compound & case & functional & remark & result \\
\hline
polar orthorhombic (Pca21) ZrO₂ with Er on 6.25% of the cation sites and compensating vacancies on 1.56% of the O sites & (001) film at 0% biaxial strain, one quasi-random Zr30Er2O63 cell, single domain, axis 1 the long one and 3 along the polarization as counted from fluorite & r²SCAN+rVV10 & - & clamped-ion e33 0.61 C m⁻²; ionic contribution to the piezoelectric coefficient e33 -2.10 C m⁻²; clamped-ion elastic stiffness C33 417 GPa \\
gas-phase reaction Y(NEt2)3 + H2O → Y(NEt2)2(OH) + HNEt2 & - & ωB97M(2)//PBE0-D3(BJ) & not checked against measurements & reaction enthalpy at 298 K -67.6 kJ/mol \\